Computed values

Compound & Symmetry & Case & Theory & Remark & Result \\
\hline
Ca5MgIn6 & Immm & (100) surface, ending in Ca5MgIn6 over Ca5MgIn6 & r²SCAN & - & half the trace of the surface stress tensor (tensile positive) 0.6 N/m \\
Ba3Al(BO3)3 & R-3, rhombohedral & potassium-on-barium substitution & r2SCAN with HSE06 band edges & further charges may be stable & zero-phonon line for electron capture in charge state 0 4.99 eV; reorganisation energy λ for electron capture by a centre of charge 0 1.16 eV; average phonon energy ⟨ħω⟩ for electron trapping at a defect of charge 0 85 meV; HR factor S, lower limit (e⁻ capture, charge state 0) 13.7; classical barrier for electron capture by multiphonon emission at a center of charge 0 3.15 eV; luminescence peak if a centre of charge 0 captures an electron radiatively 3.83 eV \\
BeS & R3m, rhombohedral & lithium in an interstitial position, in the growth environment that most promotes this defect & r2SCAN with HSE06 band edges & - & formation energy with the Fermi level at midgap 0.85 eV \\
RuRhZnSn(110) surface & F-43m, cubic & RuRhZnSn termination above RuRhZnSn & r²SCAN & - & surface relaxation Δz of the outer Ru atoms (relative to the slab center, outward positive) -0.10 Å; surface relaxation Δz of the outer Rh atoms (relative to the slab center, outward positive) -0.10 Å; surface relaxation Δz of the outer Zn atoms (relative to the slab center, outward positive) 0.03 Å; surface relaxation Δz of the outer Sn atoms (relative to the slab center, outward positive) 0.13 Å \\
HoIrIn(0001) surface & P-62m, hexagonal & Ir2In3 termination above Ho3Ir & r²SCAN & - & E_vac − EF 4.21 eV \\
Mg2TiO4 & P4122 & (001) surface, ending in half a plane of Mg over O, from the bulk band edges & r²SCAN & - & ionization potential 6.50 eV \\
C9H11Cu2N15(001) surface & P-1, triclinic & HN termination above N & r2SCAN+rVV10 & - & E − E_VBM of occupied surface states 0.26 eV; half the trace of the surface stress tensor (tensile positive) -0.1 N/m \\
4H-SiC & - & complex formed by an arsenic-on-silicon substitution and a phosphorus-on-silicon substitution & r²SCAN & - & pair binding energy (> 0 is attractive) for As_Si⁺ + P_Si⁺ → (As_Si-P_Si)²⁺ -0.45 eV \\
Ba3NiTa2O9 & P-3m1 & (01-12) surface, ending in half a plane of O over Ba, from the bulk band edges & HSE & - & ionization potential 6.43 eV \\
MgCd2ZnSe4(110) surface & I-4, tetragonal & CdZnSe2 termination above Se, from the bulk band edges & HSE & - & electron affinity (EA) 4.33 eV \\
Ba2Ge2Te5 & Pna21 & Sb on Te's site, site 4a at 0.06 0.68 0.95 & HSE & - & (0/−) CTL above the VBM 0.51 eV; (0/−) CTL below the CBM 0.83 eV \\
(Ga0.896Al0.104)2O3 & C2/m, monoclinic & statistically disordered mixed crystal & r²SCAN & - & E_form -2.21 eV per atom \\